{"compound": "YV2Co2", "space_group": "I4/mmm", "method": "r²SCAN", "net magnetic moment μ [μB/atom]": 0.00}
{"compound": "La2FeAuC", "space_group": "P4/mmm", "method": "r²SCAN", "net magnetic moment μ [μB/atom]": 0.00}
{"compound": "monoclinic AuPuBr6", "space_group": "No. 12", "method": "r²SCAN+rVV10", "net magnetic moment μ [μB/atom]": 0.00}
{"compound": "tetragonal Pd9PtAg2", "space_group": "No. 123", "method": "r²SCAN", "net magnetic moment μ [μB/atom]": 0.22}
{"compound": "cubic Co3Al2Si3O12", "space_group": "No. 230", "method": "r²SCAN+U", "net magnetic moment μ [μB/atom]": 0.00}
{"compound": "orthorhombic Ni2IrSi", "space_group": "No. 69", "method": "r²SCAN", "net magnetic moment μ [μB/atom]": 0.22}
{"compound": "ZrNi2Ir", "space_group": "P4/mmm", "method": "r²SCAN", "net magnetic moment μ [μB/atom]": 0.11}
{"compound": "tetragonal VFe2", "space_group": "No. 139", "method": "r²SCAN", "net magnetic moment μ [μB/atom]": 1.13}
{"compound": "orthorhombic CrFe2Ni6", "space_group": "No. 69", "method": "r²SCAN", "net magnetic moment μ [μB/atom]": 0.65}
{"compound": "ZrCoNi", "space_group": "Imma", "method": "r²SCAN", "net magnetic moment μ [μB/atom]": 0.00}
{"compound": "NaTlPuBr6", "space_group": "P-31c", "method": "r²SCAN+U", "net magnetic moment μ [μB/atom]": 0.44}
{"compound": "KNi3(PO4)(P2O7)", "space_group": "P21/c", "method": "r²SCAN+U", "net magnetic moment μ [μB/atom]": 0.00}
{"compound": "chalcanthite (CuSO4·5H2O)", "method": "r²SCAN+rVV10", "net magnetic moment μ [μB/atom]": 0.05}
{"compound": "tetragonal La4ScIn3", "space_group": "No. 139", "method": "r²SCAN", "net magnetic moment μ [μB/atom]": 0.00}
{"compound": "orthorhombic Zr4CoNi3", "space_group": "No. 25", "method": "r²SCAN", "net magnetic moment μ [μB/atom]": 0.00}
{"compound": "rhombohedral ordered Ba0.2Ca0.8", "space_group": "No. 166", "method": "r²SCAN", "net magnetic moment μ [μB/atom]": 0.00}